First-principles data

[DFT-PBEsol] monoclinic tantalum molybdenum carbide Ta5MoC6 (space group C2/m), at 10 GPa: longest Mo–neighbour distance in the first coordination sphere = 2.193 Å, volume change = -2.701 %
[DFT-PBEsol] orthorhombic Nb-W-Mo compound NbWMo3 (space group Fmm2), +2% biaxial strain in the (001) plane: longest Mo–neighbour distance in the first coordination sphere = 3.221 Å, out-of-plane strain normal to (001) = -1.835 %
[DFT-PBE] monoclinic W-Mo compound W3Mo2 (space group C2/m), +2% biaxial strain in the (010) plane: longest Mo–neighbour distance in the first coordination sphere = 2.809 Å, out-of-plane strain normal to (010) = -1.697 %
[PBE+D3(BJ)] monoclinic MoSSe (space group Cm), -3.6% biaxial strain in the (100) plane: longest Mo–neighbour distance in the first coordination sphere = 2.511 Å, out-of-plane strain normal to (100) = 1.462 %